Q: What does r²SCAN give for interstitial Ru in ordered Sc0.125Al0.875N [Cm] (alloy with ordered site occupancies) (remark: the spin is unsure; a lower state may be missing)?
A: The unpaired electrons (charge +3) is 1, the unpaired electrons (charge +2) is 0.0, the unpaired electrons (charge +1) is 1, the unpaired electrons (charge 0) is 2, the unpaired electrons (charge -1) is 1 and the unpaired electrons (charge -2) is 0.0.

Task: estimate the r²SCAN result for a Pt-for-Zr substitution in tetragonal ZrO2 (remark: the spin is unsure).
Answer: unpaired electrons (charge +5) 3, unpaired electrons (charge +4) 2, unpaired electrons (charge +3) 1, unpaired electrons (charge +1) 1, unpaired electrons (charge 0) 0.0 and unpaired electrons (charge -2) 0.0

Task: estimate the r²SCAN result for a Sr-for-Si substitution in beta-Si3N4.
Answer: unpaired electrons (charge -1) 1 and unpaired electrons (charge -2) 0.0

Task: estimate the r²SCAN result for a Cl-for-O substitution in alpha-quartz GeO2.
Answer: unpaired electrons (charge +1) 0.0, unpaired electrons (charge 0) 1 and unpaired electrons (charge -1) 0.0

Q: What does r²SCAN give for interstitial C in rhombohedral BaTiO3 [R3m] (remark: the spin is unsure; a lower state may be missing)?
A: The unpaired electrons (charge +4) is 0.0, the unpaired electrons (charge +2) is 0.0, the unpaired electrons (charge -1) is 1, the unpaired electrons (charge -2) is 0.0 and the local moment on the C atom (charge -1, in its PAW sphere) is 0.25 μB.

Task: estimate the r²SCAN+rVV10 result for interstitial C in InAs (remark: a lower state may be missing; the spin is unsure).
Answer: unpaired electrons (charge +1) 1 and local moment on the C atom (charge +1, in its PAW sphere) 0.38 μB

Q: What does r²SCAN+rVV10 give for interstitial Ni in trigonal Te [P3121] (remark: a lower state may be missing)?
A: The unpaired electrons (charge +1) is 1, the unpaired electrons (charge 0) is 0.0 and the local moment on the Ni atom (charge +1, in its PAW sphere) is 0.46 μB.

Task: estimate the r²SCAN+rVV10 result for a B-for-Te substitution in rhombohedral Sb2Te3 [R-3m] (Wyckoff 6c, CN = 3 (Sb), d_avg = 3.00 Å).
Answer: unpaired electrons (charge -2) 1 and unpaired electrons (charge -3) 0.0

Task: estimate the r²SCAN result for O on Ge's site in GeSi3 [P-4m2] (an ordered alloy).
Answer: unpaired electrons (charge 0) 0.0, unpaired electrons (charge -1) 1 and local moment on the O atom (charge -1, in its PAW sphere) 0.01 μB

Q: What does r²SCAN give for interstitial W in ferroelectric LiTaO3 [R3c] (remark: the spin is unsure; a lower state may be missing)?
A: The unpaired electrons (charge +1) is 1, the unpaired electrons (charge 0) is 0.0 and the local moment on the W atom (charge +1, in its PAW sphere) is 0.78 μB.

Task: estimate the r²SCAN result for N on F's site in CaF2 [Fm-3m] (remark: the spin is unsure).
Answer: unpaired electrons (charge +3) 1, unpaired electrons (charge +2) 0.0, unpaired electrons (charge +1) 1, unpaired electrons (charge 0) 2, unpaired electrons (charge -1) 1 and unpaired electrons (charge -2) 0.0

Task: estimate the r²SCAN result for interstitial B in 4H-SiC [P63mc] (remark: the spin is unsure; a lower state may be missing).
Answer: unpaired electrons (charge +3) 0.0, unpaired electrons (charge +2) 1, unpaired electrons (charge +1) 0.0, unpaired electrons (charge -1) 0.0 and local moment on the B atom (charge +2, in its PAW sphere) 0.29 μB